{"formula": "Ru₃Ga", "sg": "I4/mmm", "case": "constrained to the Mn₃Ga lattice", "xc": "MACE-MPA-0 (machine-learned potential)", "lowest zone-center optical phonon frequency (negative if imaginary) [cm^-1]": 150.3}
{"formula": "MgRh₅", "sg": "R32", "case": "-1.2% equibiaxial strain in (0001)", "xc": "PBEsol", "lowest zone-center optical phonon frequency (negative if imaginary) [cm^-1]": 120.9}
{"formula": "Cs₂KZrOH₅", "sg": "I4mm", "case": "uniaxial [100] strain of +1%", "xc": "r2SCAN", "lowest zone-center optical phonon frequency (negative if imaginary) [cm^-1]": 54.27, "one-third of the trace of the high-frequency dielectric tensor": 2.987, "orientationally averaged refractive index in the long-wavelength limit": 1.728}
{"formula": "Pb3SnS2Se2", "sg": "Cmmm", "case": "at 6 GPa", "xc": "PBEsol", "lowest zone-center optical phonon frequency (negative if imaginary) [cm^-1]": 31.04}
{"formula": "W₂TiCuAl₈", "sg": "P312", "xc": "MACE-MPA-0 (machine-learned potential)", "lowest zone-center optical phonon frequency (negative if imaginary) [cm^-1]": 78.79}
{"formula": "YNbSi", "sg": "P4/nmm", "xc": "HSE06", "lowest zone-center optical phonon frequency (negative if imaginary) [cm^-1]": 126.7}
{"formula": "YRu₂Sb₂", "sg": "I4/mmm", "xc": "HSEsol", "lowest zone-center optical phonon frequency (negative if imaginary) [cm^-1]": 86.36}
{"formula": "Na2Pb2S3", "sg": "C2/m", "case": "+1.5% uniaxial strain along [001]", "xc": "r2SCAN", "lowest zone-center optical phonon frequency (negative if imaginary) [cm^-1]": 34.30, "one-third of the trace of the high-frequency dielectric tensor": 5.845, "orientationally averaged refractive index in the long-wavelength limit": 2.418}
{"formula": "TiV₂C₂", "sg": "Immm", "xc": "PBEsol", "lowest zone-center optical phonon frequency (negative if imaginary) [cm^-1]": 223.5}
{"formula": "Hf₃TaCN₃", "sg": "P3m1", "xc": "PET-OMat-S (machine-learned potential)", "lowest zone-center optical phonon frequency (negative if imaginary) [cm^-1]": 73.67}
{"formula": "potassium nitrite (KNO₂)", "sg": "Amm2", "xc": "MACE-MPA-0 (machine-learned potential)", "remark": "doubtful: it relaxed to a cell whose proportions differ from the given one's by over 8%", "lowest zone-center optical phonon frequency (negative if imaginary) [cm^-1]": -60.07}
{"formula": "AgCuCl₆", "sg": "R-3", "xc": "SevenNet-l3i5 (machine-learned potential)", "remark": "doubtful: it relaxed to a cell whose proportions differ from the given one's by over 8%", "lowest zone-center optical phonon frequency (negative if imaginary) [cm^-1]": -76.56}